Relaxed structures from a DFT study of interstitial Ni in Ga3AlAs4 (P-43m)

They can include metastable forms and reference structures, such as a clean host or a free molecule. Learned potentials proposed many of the starting structures, and made any amorphous part.

A periodic cell (Al6As24Ga18Ni, charge +2, atomic moments summing to 1.4 μB), relaxed in r2SCAN with forces of up to 0.18 eV/Å left:
49
Lattice="-5.6712 -5.6712 5.6712 -5.6712 5.6712 5.6712 -5.6712 0 -11.3425" pbc="T T T"
As -7.107 1.385 -7.072
Ga -8.487 -2.857 -5.802
Al -5.633 0 -5.705
Ga -8.517 2.815 -5.681
As -9.932 1.418 -4.266
As -9.984 -4.223 -4.209
As -7.122 -1.368 -4.215
As -4.26 1.386 -4.236
Ni -7.935 -3.417 -3.421
Ga -11.341 2.839 -2.879
Ga -11.405 -2.799 -2.781
Ga -8.556 0.042 -2.79
Ga -2.807 -0.009 -2.842
Ga -5.662 2.812 -2.833
As -12.739 1.395 -1.475
As -7.122 -4.22 -1.366
As -15.568 -1.424 -1.436
As -9.955 -1.398 -1.388
As -4.239 -1.4 -1.403
As -7.073 1.417 -1.411
As -9.928 4.222 -1.415
Al -11.361 0.032 0.02
Al -5.679 -0.006 0.007
Ga -8.46 2.84 -0.001
Ga -8.556 -2.797 0.052
As -12.73 -1.461 1.388
As -7.08 -1.419 1.423
As -1.409 -1.395 1.41
As -9.871 1.402 1.394
As -4.252 1.405 1.412
As -7.066 4.272 1.403
Ga -5.675 -2.854 2.824
Ga -14.146 -0.125 2.815
Ga -8.474 -0.003 2.844
Ga -2.837 -0.006 2.824
Ga -11.211 2.818 2.818
Ga -5.659 2.833 2.821
As -9.9 -1.435 4.226
As -4.275 -1.41 4.243
As -7.07 1.425 4.247
As -7.078 -4.251 4.255
Al -5.66 5.636 5.618
Ga -8.51 -2.854 5.671
Al -11.278 -0.035 5.657
Al -5.682 -0.002 5.676
Ga -8.479 2.831 5.664
As -7.097 -1.425 7.072
As -9.921 1.435 7.066
Ga -8.515 -0.008 8.466

A periodic cell (Al6As24Ga18Ni, charge +4, atomic moments summing to 2.8 μB), relaxed in r2SCAN:
49
Lattice="-5.6712 -5.6712 5.6712 -5.6712 5.6712 5.6712 -5.6712 0 -11.3425" pbc="T T T"
As -7.06 1.39 -7.118
Ga -8.495 -2.722 -5.691
Al -5.657 0.012 -5.663
Ga -8.487 2.747 -5.686
As -9.902 -4.256 -4.268
As -9.92 1.392 -4.254
As -7.061 -1.395 -4.25
Ga -5.657 -2.82 -2.85
Ga -11.261 2.905 -2.928
Ga -11.388 -2.767 -2.775
Ga -8.471 0.014 -2.841
Ga -2.837 0.008 -2.839
As -15.559 -1.41 -1.408
As -9.866 -1.417 -1.434
As -4.248 -1.388 -1.433
As -12.763 1.424 -1.428
As -7.086 1.45 -1.438
As -9.93 4.245 -1.397
Ga -8.461 -2.834 0.001
Ni -14.155 0.049 -0.004
Al -11.256 0.001 -0.01
Al -5.656 0.029 -0.014
Al -0.064 -0.001 -0.017
Ga -8.474 2.833 0.006
As -9.895 -4.234 1.384
As -12.765 -1.415 1.391
As -7.065 -1.393 1.397
As -1.451 -1.423 1.409
As -9.903 1.442 1.422
As -4.222 1.45 1.406
As -7.088 4.293 1.4
Ga -5.659 -2.817 2.817
Ga -8.475 0 2.807
Ga -2.841 0.015 2.815
Ga -5.739 2.792 2.755
Ga -11.235 -2.881 2.885
Ga -14.153 -0.014 2.917
As -7.078 -4.229 4.22
As -9.895 -1.381 4.247
As -4.258 -1.39 4.221
As -12.722 1.441 4.245
As -7.089 1.439 4.255
Ga -8.502 -2.838 5.635
Al -5.659 0.015 5.636
Ga -8.524 2.842 5.631
Al -11.327 -0.002 5.657
As -7.055 -1.422 7.043
As -9.933 1.447 7.065
Ga -8.508 -0.013 8.394

A periodic cell (Al6As24Ga18Ni), relaxed in r2SCAN:
49
Lattice="-5.6712 -5.6712 5.6712 -5.6712 5.6712 5.6712 -5.6712 0 -11.3425" pbc="T T T"
As -7.086 1.406 -7.106
Ga -8.515 -2.782 -5.669
Al -11.339 -0.006 -5.667
Al -5.668 0.019 -5.673
Ga -8.52 2.801 -5.69
As -7.072 -1.393 -4.253
As -10.01 -4.252 -4.242
As -9.935 1.411 -4.245
Ga -11.343 -2.789 -2.796
Ga -8.491 0.016 -2.836
Ga -2.853 -0.009 -2.848
Ga -11.323 2.87 -2.836
As -12.744 1.394 -1.471
As -7.078 -4.251 -1.394
As -15.586 -1.412 -1.417
As -9.891 -1.406 -1.404
As -4.265 -1.43 -1.432
As -7.072 1.429 -1.422
As -9.915 4.252 -1.394
Ga -8.491 -2.835 0.018
Al -11.301 0.002 -0.002
Al -5.663 -0.002 -0.011
Ga -8.485 2.828 0.01
Ni -13.556 0.663 0.651
As -9.932 -4.238 1.418
As -12.758 -1.465 1.393
As -7.072 -1.409 1.42
As -9.897 1.409 1.422
As -4.257 1.411 1.411
As -7.084 4.257 1.42
Ga -5.672 -2.847 2.831
Ga -8.477 0.007 2.842
Ga -2.831 -0.008 2.816
Ga -11.351 2.81 2.814
Ga -5.66 2.841 2.836
Ga -11.307 -2.804 2.867
Ga -14.185 0.005 2.883
As -7.097 -4.267 4.234
As -4.258 -1.418 4.241
As -9.899 -1.391 4.273
As -7.069 1.42 4.261
Ga -8.501 -2.858 5.665
Al -11.34 0.003 5.683
Ga -8.512 2.828 5.657
Al -5.687 5.663 5.656
As -7.085 -1.432 7.07
As -9.925 1.419 7.082
As -7.095 4.242 7.073
Ga -8.508 -0.015 8.477

A periodic cell (Al6As24Ga18Ni, charge +1, atomic moments summing to 0.8 μB), relaxed in r2SCAN with forces of up to 0.15 eV/Å left:
49
Lattice="-5.6712 -5.6712 5.6712 -5.6712 5.6712 5.6712 -5.6712 0 -11.3425" pbc="T T T"
As -7.094 1.399 -7.103
Ga -8.479 -2.728 -5.688
Al -5.679 0.031 -5.659
Ga -8.531 2.806 -5.706
As -9.998 -4.251 -4.274
As -9.919 1.396 -4.259
As -7.058 -1.392 -4.231
As -12.766 4.225 -4.245
Ga -11.277 2.859 -2.856
Ga -11.355 -2.797 -2.783
Ga -8.488 0.018 -2.833
Ga -2.843 -0.01 -2.844
As -12.791 1.424 -1.471
As -7.063 -4.233 -1.39
As -9.903 -1.395 -1.408
As -4.257 -1.417 -1.423
As -7.078 1.44 -1.425
As -9.931 4.266 -1.386
Ga -8.492 -2.817 0.015
Al -11.293 0.012 0.026
Al -5.664 0.004 -0.01
Ga -8.478 2.846 0.006
Ni -13.657 0.594 0.583
As -9.912 -4.242 1.407
As -12.768 -1.478 1.405
As -7.066 -1.41 1.42
As -9.889 1.423 1.423
As -4.252 1.41 1.409
As -7.079 4.259 1.422
Ga -5.676 -2.858 2.83
Ga -8.472 0.005 2.837
Ga -2.839 -0.013 2.816
Ga -11.325 2.822 2.829
Ga -5.669 2.823 2.825
Ga -11.258 -2.834 2.886
Ga -14.125 -0.026 2.923
As -7.102 -4.265 4.241
As -4.28 -1.41 4.241
As -4.262 4.248 4.243
As -9.893 -1.38 4.275
As -7.078 1.422 4.259
Al -5.708 5.642 5.645
Ga -8.503 -2.851 5.668
Al -11.34 0.004 5.686
Al -5.684 0 5.676
Ga -8.513 2.829 5.657
As -7.078 -1.435 7.079
As -9.924 1.42 7.08
Ga -8.531 -0.028 8.469

A periodic cell (Al6As24Ga18Ni, charge +3, atomic moments summing to 1 μB), relaxed in r2SCAN:
49
Lattice="-5.6712 -5.6712 5.6712 -5.6712 5.6712 5.6712 -5.6712 0 -11.3425" pbc="T T T"
As -7.068 1.396 -7.113
Ga -8.485 -2.757 -5.696
Al -5.655 0 -5.677
Ga -8.491 2.744 -5.692
As -7.053 -1.403 -4.252
As -9.907 1.391 -4.264
As -9.927 -4.211 -4.246
Ga -11.253 2.879 -2.913
Ga -11.396 -2.779 -2.796
Ga -8.474 -0.007 -2.845
Ga -2.823 0.001 -2.838
Ga -5.566 2.76 -2.787
As -7.064 -4.217 -1.426
As -15.563 -1.392 -1.406
As -9.9 -1.403 -1.437
As -4.24 -1.394 -1.428
As -7.085 1.434 -1.431
As -12.738 1.454 -1.445
As -9.913 4.261 -1.416
Ga -8.494 -2.819 -0.018
Al -11.268 0.013 -0.001
Al -5.657 0.008 -0.013
Al -0.047 0.003 -0.024
Ni -14.16 0.087 0.009
Ga -8.484 2.842 -0.012
As -9.892 -4.249 1.381
As -12.751 -1.405 1.387
As -7.077 -1.395 1.398
As -1.416 -1.415 1.415
As -9.896 1.449 1.416
As -4.223 1.434 1.404
As -7.074 4.291 1.405
Ga -5.68 -2.824 2.807
Ga -8.487 0.002 2.81
Ga -2.834 -0.007 2.818
Ga -11.308 2.843 2.835
Ga -5.736 2.769 2.752
Ga -14.13 -0.013 2.888
As -7.086 -4.224 4.229
As -9.912 -1.381 4.238
As -4.262 -1.4 4.224
As -7.088 1.432 4.259
Al -5.662 0.003 5.648
Ga -8.499 -2.828 5.651
Al -11.331 0.013 5.654
Ga -8.499 2.851 5.656
As -7.079 -1.404 7.056
As -9.929 1.455 7.067
Ga -8.52 0.001 8.417

A periodic cell (Al6As24Ga18Ni, charge -1, atomic moments summing to 0.4 μB), relaxed in r2SCAN:
49
Lattice="-5.6712 -5.6712 5.6712 -5.6712 5.6712 5.6712 -5.6712 0 -11.3425" pbc="T T T"
As -9.908 -1.426 -7.087
As -7.088 1.405 -7.102
Al -11.326 -0.01 -5.67
Al -5.663 0.014 -5.68
Ga -8.507 2.816 -5.674
Ga -8.489 -2.806 -5.645
As -10.033 -4.216 -4.213
As -7.064 -1.387 -4.244
As -9.93 1.405 -4.246
Ga -11.364 -2.745 -2.766
Ga -8.503 0 -2.832
Ga -2.827 -0.006 -2.848
Ga -5.643 2.821 -2.792
Ga -11.306 2.899 -2.846
As -12.734 1.406 -1.486
As -7.074 -4.238 -1.398
As -15.568 -1.4 -1.41
As -9.908 -1.38 -1.372
As -4.243 -1.421 -1.419
As -7.083 1.407 -1.404
As -9.893 4.282 -1.409
Ga -8.495 -2.832 0.02
Al -16.995 0.006 -0.005
Al -11.352 0.024 0.017
Al -5.663 -0.004 -0.002
Ga -8.489 2.835 0.005
Ni -13.76 0.53 0.49
As -9.919 -4.252 1.421
As -12.744 -1.456 1.408
As -7.072 -1.414 1.427
As -9.915 1.428 1.42
As -4.25 1.399 1.412
As -7.068 4.236 1.42
Ga -5.665 -2.843 2.838
Ga -14.165 0.034 2.846
Ga -8.499 0.01 2.834
Ga -2.82 -0.022 2.819
Ga -11.333 2.836 2.836
Ga -5.641 2.824 2.843
As -7.079 -4.265 4.24
As -9.903 -1.416 4.271
As -7.072 1.409 4.252
Ga -8.497 -2.871 5.666
Al -11.345 -0.002 5.671
Ga -8.5 2.817 5.659
As -7.09 -1.419 7.066
As -9.937 1.422 7.073
As -7.079 4.252 7.055
Ga -8.503 0.001 8.471

A periodic cell (Al6As24Ga18Ni, charge +1, atomic moments summing to 0.8 μB), relaxed in r2SCAN with forces of up to 0.20 eV/Å left:
49
Lattice="-5.6712 -5.6712 5.6712 -5.6712 5.6712 5.6712 -5.6712 0 -11.3425" pbc="T T T"
Al -5.682 0.012 -11.3
As -7.125 1.36 -7.081
Ga -8.502 -2.804 -5.662
Al -11.311 0.017 -5.672
Al -5.629 0.023 -5.616
Ga -8.486 2.833 -5.571
As -9.91 -4.245 -4.253
As -7.087 -1.394 -4.25
As -9.946 1.431 -4.222
Ga -11.261 -2.859 -2.774
Ga -5.677 -2.84 -2.839
Ga -8.493 0.015 -2.829
Ga -2.852 -0.011 -2.833
Ga -5.681 2.831 -2.807
Ga -11.364 2.864 -2.813
Ni -13.592 -2.219 -2.238
As -7.083 -4.247 -1.4
As -9.896 -1.4 -1.392
As -4.27 -1.422 -1.419
As -12.752 1.446 -1.386
As -7.101 1.423 -1.4
As -9.943 4.276 -1.41
Ga -8.481 -2.824 0.018
Al -11.357 -0.014 0.004
Al -5.686 -0.011 -0.003
Ga -8.54 2.832 -0.003
As -9.912 -4.218 1.441
As -7.087 -1.407 1.437
As -9.945 1.411 1.413
As -4.272 1.409 1.408
As -7.125 4.244 1.412
As -12.75 -1.398 1.464
Ga -5.696 -2.842 2.849
Ga -8.53 -0.004 2.831
Ga -2.879 -0.031 2.811
Ga -5.732 2.797 2.802
Ga -14.182 0.015 2.869
As -4.324 4.255 4.214
As -7.085 -4.283 4.254
As -9.939 -1.413 4.255
As -4.271 -1.432 4.261
As -7.11 1.39 4.27
Ga -8.541 -2.865 5.634
Al -11.365 -0.024 5.676
Ga -8.518 2.835 5.656
As -7.133 -1.41 7.04
As -9.962 1.429 7.071
As -7.104 4.242 7.083
Ga -8.511 0.115 8.507

A periodic cell (Al6As24Ga18Ni, charge +1, atomic moments summing to 0.8 μB), relaxed in r2SCAN with forces of up to 0.14 eV/Å left:
49
Lattice="-5.6712 -5.6712 5.6712 -5.6712 5.6712 5.6712 -5.6712 0 -11.3425" pbc="T T T"
As -7.106 1.384 -7.131
Ga -8.508 -2.881 -5.707
Al -5.7 -0.027 -5.71
Ga -8.522 2.789 -5.706
As -9.944 -4.275 -4.293
As -7.11 -1.442 -4.301
As -9.938 1.38 -4.286
As -4.284 1.37 -4.278
Ga -11.363 -2.874 -2.871
Ga -8.522 -0.039 -2.876
Ga -2.85 -0.04 -2.873
Ga -11.362 2.789 -2.879
Ga -5.695 2.808 -2.874
As -4.276 -1.458 -1.454
As -9.943 -1.447 -1.458
As -12.786 1.375 -1.471
As -7.103 1.386 -1.47
As -9.962 4.199 -1.433
Ga -8.583 -2.927 -0.072
Al -5.662 0.006 -0.055
Al -11.369 -0.036 -0.043
Ga -8.506 2.795 -0.046
Ni -6.202 -3.248 0.445
As -12.775 -1.454 1.375
As -7.092 -1.351 1.413
As -9.941 1.387 1.351
As -4.251 1.391 1.381
As -7.109 4.212 1.388
Ga -11.342 2.821 2.749
Ga -14.272 -0.103 2.764
Ga -8.6 0.007 2.85
Ga -2.845 -0.035 2.796
Ga -5.685 2.788 2.788
Ga -5.668 -2.88 2.878
As -12.757 1.358 4.131
As -7.108 -4.302 4.227
As -9.944 -1.466 4.233
As -4.25 -1.439 4.236
As -7.093 1.377 4.21
As -4.292 4.198 4.231
Ga -8.509 -2.876 5.638
Al -11.383 -0.063 5.633
Al -5.683 -0.029 5.64
Ga -8.478 2.827 5.615
Al -5.684 5.639 5.642
As -7.094 -1.456 7.041
As -9.888 1.403 7.048
As -7.091 4.228 7.058
Ga -8.513 -0.11 8.503

A periodic cell (Al6As24Ga18Ni), relaxed in r2SCAN with forces of up to 0.20 eV/Å left:
49
Lattice="-5.6712 -5.6712 5.6712 -5.6712 5.6712 5.6712 -5.6712 0 -11.3425" pbc="T T T"
Ga -8.479 -0.033 -8.511
As -9.894 -1.427 -7.072
As -7.063 1.387 -7.088
As -9.893 4.23 -7.083
Ga -8.489 -2.854 -5.661
Al -11.306 -0.019 -5.655
Al -5.65 -0.032 -5.675
Ga -8.481 2.804 -5.669
As -12.728 -1.449 -4.265
As -7.067 -1.441 -4.261
As -4.237 1.376 -4.255
As -9.889 -4.283 -4.246
As -9.889 1.391 -4.24
As -12.706 4.242 -4.247
Ga -2.766 0.002 -2.851
Ga -11.325 -2.874 -2.846
Ga -14.076 -0.044 -2.774
Ga -8.474 -0.032 -2.829
Ga -11.294 2.822 -2.83
Ga -5.647 2.799 -2.841
As -4.233 -1.442 -1.477
As -9.92 -1.443 -1.437
As -12.704 1.419 -1.39
As -7.049 1.375 -1.414
As -9.887 4.231 -1.404
Ga -8.519 -2.866 -0.018
Al -16.969 -0.016 0.002
Al -11.31 -0.037 0.006
Al -5.638 -0.022 0.015
Ga -8.47 2.794 -0.004
Ni -5.161 -2.39 0.519
As -12.733 -1.449 1.414
As -7.142 -1.431 1.406
As -9.882 1.37 1.41
As -4.218 1.394 1.422
As -7.056 4.217 1.41
Ga -14.138 -0.028 2.846
Ga -11.318 2.795 2.8
Ga -5.63 2.814 2.832
Ga -5.636 -2.841 2.859
Ga -8.484 0.006 2.893
As -7.046 -4.268 4.261
As -9.912 -1.45 4.255
As -12.72 1.404 4.266
As -7.041 1.408 4.275
Ga -8.49 -2.859 5.67
Al -11.313 -0.027 5.678
Ga -8.453 2.834 5.684
As -9.858 1.31 7.122

A periodic cell (Al6As24Ga18Ni), relaxed in r2SCAN with forces of up to 0.12 eV/Å left:
49
Lattice="-5.6712 -5.6712 5.6712 -5.6712 5.6712 5.6712 -5.6712 0 -11.3425" pbc="T T T"
As -7.061 -1.397 -9.907
Ga -8.503 0.006 -8.506
As -9.913 -1.401 -7.078
As -7.086 1.415 -7.084
Al -11.321 -5.657 -5.659
Ga -8.497 -2.834 -5.685
Al -11.33 0.003 -5.659
Al -5.644 0.039 -5.656
Ga -8.49 2.845 -5.672
As -7.072 -1.41 -4.291
As -9.913 1.429 -4.251
As -9.904 -4.24 -4.246
Ga -11.359 -2.841 -2.847
Ga -14.161 -0.001 -2.828
Ga -2.802 0.014 -2.813
Ga -8.495 0.078 -2.807
Ga -11.33 2.841 -2.821
Ni -7.857 -2.141 -2.148
As -15.587 -1.409 -1.411
As -9.984 -1.416 -1.406
As -4.216 -1.404 -1.403
As -12.742 1.414 -1.415
As -7.061 1.466 -1.399
As -9.926 4.267 -1.4
Al -11.321 0.038 0.028
Al -5.676 -0.007 -0.01
Ga -8.482 2.878 0.011
Ga -8.492 -2.809 0.073
As -9.904 -4.241 1.446
As -12.744 -1.402 1.411
As -9.874 1.427 1.423
As -4.252 1.413 1.411
As -7.06 4.287 1.426
As -7.064 -1.395 1.462
Ga -11.326 -2.799 2.84
Ga -14.176 -0.008 2.837
Ga -11.265 2.849 2.823
Ga -5.651 2.844 2.833
Ga -5.654 -2.821 2.864
Ga -8.479 0.019 2.876
As -7.071 -4.237 4.276
As -9.923 -1.384 4.271
As -12.742 1.394 4.251
As -7.06 1.442 4.278
Ga -8.513 -2.827 5.671
Al -11.306 0.048 5.707
Ga -8.473 2.861 5.691
As -7.09 -1.412 7.081
As -9.893 1.451 7.115

A periodic cell (Al6As24Ga18Ni, charge +1, atomic moments summing to 0.8 μB), relaxed in r2SCAN:
49
Lattice="-5.6712 -5.6712 5.6712 -5.6712 5.6712 5.6712 -5.6712 0 -11.3425" pbc="T T T"
As -7.087 -1.406 -9.919
As -9.899 -1.424 -7.091
As -7.075 1.379 -7.087
As -9.931 4.239 -7.065
Ga -8.486 -2.828 -5.662
Al -5.631 0.002 -5.658
Ga -8.418 2.865 -5.716
Al -11.332 5.665 -5.655
As -9.884 -4.277 -4.26
As -7.049 -1.424 -4.256
As -9.925 1.494 -4.266
Ni -10.847 -0.489 -3.292
Ga -8.43 0 -2.851
Ga -11.287 -2.93 -2.813
Ga -2.806 -0.009 -2.834
Ga -11.352 2.877 -2.812
As -4.228 -1.415 -1.413
As -12.745 1.412 -1.414
As -7.067 1.42 -1.412
As -9.903 4.257 -1.402
As -9.911 -1.456 -1.33
Ga -8.389 -2.889 0.039
Al -11.341 0.012 0.03
Al -5.642 0.002 -0.003
Ga -8.483 2.837 0.003
As -9.89 -4.251 1.423
As -12.736 -1.423 1.441
As -7.052 -1.4 1.431
As -9.901 1.425 1.415
As -4.238 1.433 1.419
As -7.067 4.246 1.422
Ga -11.309 -2.844 2.837
Ga -5.648 -2.831 2.835
Ga -14.158 -0.015 2.85
Ga -8.498 0.001 2.829
Ga -2.842 -0.002 2.82
Ga -11.303 2.837 2.84
Ga -5.664 2.828 2.844
As -7.047 -4.261 4.247
As -12.711 1.397 4.239
As -9.904 -1.414 4.251
As -7.091 1.414 4.254
Ga -8.497 -2.869 5.62
Al -5.623 0.023 5.623
Al -11.316 -0.014 5.683
Ga -8.489 2.839 5.677
As -7.127 -1.412 7.123
As -9.916 1.425 7.087
Ga -8.547 0.019 8.54

A periodic cell (Al6As24Ga18Ni, charge +1, atomic moments summing to 0.8 μB), relaxed in r2SCAN with forces of up to 0.16 eV/Å left:
49
Lattice="-5.6712 -5.6712 5.6712 -5.6712 5.6712 5.6712 -5.6712 0 -11.3425" pbc="T T T"
Ga -8.483 -0.001 -8.509
As -9.919 -1.4 -7.087
As -7.08 1.416 -7.078
Ga -8.499 -2.829 -5.677
Al -5.665 -0.029 -5.691
Ga -8.51 2.83 -5.673
As -9.917 -4.238 -4.257
As -12.757 -1.414 -4.254
As -7.092 -1.403 -4.254
As -9.93 1.421 -4.258
As -12.746 4.263 -4.261
As -4.295 1.447 -4.237
Ga -5.69 -2.836 -2.859
Ga -11.363 -2.85 -2.849
Ga -2.801 -0.105 -2.801
Ga -14.151 0 -2.831
Ga -8.513 0.009 -2.846
Ga -11.337 2.839 -2.839
Ga -5.719 2.865 -2.803
As -9.963 -1.399 -1.448
As -4.273 -1.448 -1.41
As -12.755 1.428 -1.417
As -7.099 1.4 -1.403
As -9.91 4.249 -1.424
Ga -8.512 -2.813 -0.122
Al -16.952 -0.027 0.006
Al -11.356 0.005 0.006
Al -5.629 0.014 -0.011
Ga -8.513 2.825 -0.004
As -12.773 -1.415 1.409
As -7.138 -1.351 1.395
As -9.943 1.429 1.41
As -4.254 1.411 1.443
As -7.072 4.226 1.407
Ni -7.888 -3.409 2.248
Ga -5.582 -2.864 2.848
Ga -14.187 -0.004 2.817
Ga -5.674 2.822 2.848
Ga -8.55 0.042 2.859
As -12.758 1.408 4.224
As -7.121 -4.269 4.337
As -9.946 -1.402 4.27
As -7.087 1.417 4.262
Ga -8.55 -2.806 5.714
Al -11.359 0.023 5.688
Al -5.676 0.002 5.676
Ga -8.483 2.839 5.674
As -9.893 1.407 7.082
As -9.908 -1.425 9.905

A periodic cell (Al6As24Ga18Ni), relaxed in r2SCAN with forces of up to 0.11 eV/Å left:
49
Lattice="-5.6712 -5.6712 5.6712 -5.6712 5.6712 5.6712 -5.6712 0 -11.3425" pbc="T T T"
As -9.917 -1.408 -7.089
As -7.092 1.421 -7.112
Ga -8.495 -2.823 -5.694
Al -11.331 0.003 -5.675
Al -5.674 0.013 -5.697
Ga -8.506 2.832 -5.686
As -9.946 -4.221 -4.29
As -7.087 -1.402 -4.284
As -9.915 1.416 -4.258
As -12.735 4.254 -4.247
Ga -11.363 -2.82 -2.855
Ga -5.682 -2.828 -2.876
Ga -2.833 0.026 -2.887
Ga -8.5 -0.01 -2.837
Ga -11.327 2.83 -2.837
As -9.955 -1.403 -1.433
As -4.189 -1.413 -1.407
As -12.763 1.422 -1.436
As -7.089 1.428 -1.434
As -9.922 4.259 -1.42
Ni -6.241 -2.318 -0.566
Ga -8.546 -2.816 -0.025
Al -11.359 0.013 -0.015
Al -5.672 0.017 -0.022
Ga -8.49 2.847 -0.015
As -9.938 -4.236 1.397
As -12.762 -1.41 1.398
As -9.933 1.436 1.389
As -4.25 1.41 1.403
As -7.073 4.249 1.414
As -7.069 -1.398 1.463
Ga -11.352 -2.822 2.826
Ga -14.239 -0.006 2.768
Ga -8.548 0.032 2.832
Ga -2.835 -0.006 2.819
Ga -5.658 2.825 2.829
Ga -5.662 -2.842 2.855
As -7.093 -4.269 4.248
As -9.921 -1.426 4.248
As -12.776 1.327 4.222
As -7.073 1.404 4.241
Ga -8.503 -2.844 5.662
Al -11.33 -0.007 5.67
Ga -8.463 2.828 5.675
Al -5.673 5.665 5.658
As -7.094 -1.405 7.066
As -9.928 1.432 7.073
Ga -8.515 0.001 8.491
As -9.921 -1.418 9.92

A periodic cell (Al6As24Ga18Ni), relaxed in r2SCAN with forces of up to 0.22 eV/Å left:
49
Lattice="-5.6712 -5.6712 5.6712 -5.6712 5.6712 5.6712 -5.6712 0 -11.3425" pbc="T T T"
As -7.111 1.425 -7.086
Ga -8.455 -2.839 -5.691
Al -5.673 0.015 -5.675
Ga -8.531 2.864 -5.687
Ni -10.594 -2.094 -4.967
As -9.945 -4.313 -4.264
As -7.073 -1.409 -4.259
As -9.942 1.45 -4.273
Ga -8.549 -0.014 -2.875
Ga -2.849 0.011 -2.856
Ga -5.7 2.84 -2.857
Ga -11.344 2.868 -2.857
Ga -11.363 -2.84 -2.797
Ga -5.663 -2.815 -2.835
As -7.087 -4.222 -1.415
As -9.941 -1.406 -1.406
As -4.264 -1.391 -1.422
As -12.751 1.431 -1.442
As -7.12 1.416 -1.45
As -9.936 4.276 -1.428
Ga -8.521 -2.817 -0.002
Al -11.355 0.016 0.002
Al -5.704 0.011 -0.02
Al -0.035 -0.002 -0.029
Ga -8.522 2.839 -0.024
As -9.938 -4.237 1.404
As -12.779 -1.4 1.403
As -7.11 -1.403 1.402
As -1.44 -1.411 1.401
As -9.941 1.436 1.407
As -4.285 1.42 1.397
As -7.11 4.262 1.393
Ga -5.697 -2.836 2.798
Ga -8.533 0.005 2.819
Ga -2.837 0.028 2.816
Ga -5.694 2.845 2.81
Ga -14.157 0.021 2.857
As -7.108 -4.242 4.231
As -9.958 -1.412 4.227
As -4.29 -1.403 4.19
As -7.123 1.436 4.23
As -4.278 4.262 4.228
Ga -8.552 -2.841 5.636
Al -5.707 0.053 5.648
Al -11.357 0.003 5.656
Ga -8.531 2.848 5.657
As -7.154 -1.413 7.053
As -9.938 1.417 7.065
Ga -8.522 0.027 8.507

A periodic cell (Al6As24Ga18Ni, charge -1, atomic moments summing to 0.4 μB), relaxed in r2SCAN with forces of up to 0.19 eV/Å left:
49
Lattice="-5.6712 -5.6712 5.6712 -5.6712 5.6712 5.6712 -5.6712 0 -11.3425" pbc="T T T"
Ga -8.533 0.026 -8.462
As -7.116 1.427 -7.039
Ga -8.515 2.923 -5.669
Ga -8.611 -2.724 -5.602
Al -5.7 0.008 -5.638
Al -11.393 0.06 -5.598
As -9.951 -4.243 -4.218
As -7.101 -1.401 -4.208
As -9.872 1.444 -4.237
As -4.278 1.429 -4.226
Ni -11.764 0.474 -3.147
Ga -11.382 -2.833 -2.804
Ga -5.692 -2.84 -2.805
Ga -8.497 0.029 -2.802
Ga -2.854 0.021 -2.815
Ga -14.198 0.054 -2.81
Ga -5.689 2.849 -2.816
Ga -11.389 2.88 -2.818
As -7.107 -4.244 -1.382
As -9.974 -1.368 -1.419
As -4.288 -1.395 -1.396
As -7.096 1.452 -1.374
As -9.952 4.275 -1.394
As -12.838 1.496 -1.285
Ga -8.558 -2.824 0.006
Al -5.706 0.011 0.035
Al -11.372 0.051 0.004
Ga -8.527 2.859 0.024
As -12.758 -1.375 1.441
As -7.13 -1.413 1.436
As -1.455 -1.37 1.437
As -9.935 1.442 1.441
As -7.103 4.273 1.437
As -4.296 1.418 1.452
Ga -5.708 -2.802 2.863
Ga -14.193 0.015 2.859
Ga -8.521 0.026 2.864
Ga -5.693 2.857 2.86
As -7.116 -4.233 4.273
As -9.954 -1.398 4.275
As -4.328 -1.344 4.292
As -7.119 1.459 4.284
Al -5.697 -5.642 5.697
Ga -8.572 -2.848 5.677
Al -11.358 0.028 5.704
Ga -8.542 2.867 5.695
As -7.124 -1.436 7.113
As -9.956 1.458 7.119
As -9.953 -1.369 9.937

A periodic cell (Al6As24Ga18Ni, charge -1, atomic moments summing to 0.3 μB), relaxed in r2SCAN:
49
Lattice="-5.6712 -5.6712 5.6712 -5.6712 5.6712 5.6712 -5.6712 0 -11.3425" pbc="T T T"
As -7.08 1.412 -7.131
Ga -8.52 2.841 -5.771
Ga -8.513 -2.799 -5.705
Al -5.671 0.003 -5.709
Al -11.282 5.615 -5.634
As -9.924 -4.211 -4.278
As -7.062 -1.424 -4.291
As -9.921 1.368 -4.252
As -4.235 1.391 -4.274
Ni -9.262 3.608 -3.642
Ga -11.341 -2.795 -2.857
Ga -8.496 -0.054 -2.856
Ga -11.42 2.861 -2.859
Ga -2.81 -0.001 -2.849
Ga -5.637 2.804 -2.847
As -4.262 -1.414 -1.455
As -9.924 -1.42 -1.41
As -12.782 1.411 -1.439
As -7.084 1.398 -1.443
As -9.916 4.244 -1.401
Ga -8.5 -2.847 -0.006
Al -11.364 -0.001 -0.031
Al -5.675 -0.003 -0.024
Ga -8.502 2.801 -0.012
As -12.706 -1.433 1.409
As -7.074 -1.433 1.404
As -1.469 -1.416 1.377
As -9.926 1.384 1.398
As -4.26 1.416 1.379
As -7.09 4.246 1.378
Ga -5.675 -2.862 2.826
Ga -8.502 -0.012 2.817
Ga -2.854 0.005 2.808
Ga -14.168 0.063 2.807
Ga -11.326 2.821 2.8
Ga -5.688 2.824 2.78
As -9.904 -1.439 4.245
As -4.27 -1.4 4.228
As -12.739 1.422 4.243
As -7.095 1.428 4.224
As -7.046 -4.296 4.268
Ga -8.482 -2.864 5.644
Al -11.335 -0.013 5.642
Al -5.678 0.026 5.64
Ga -8.539 2.825 5.625
As -7.082 -1.404 7.05
As -9.939 1.416 7.053
Ga -8.51 -0.002 8.459
As -9.941 -1.416 9.854
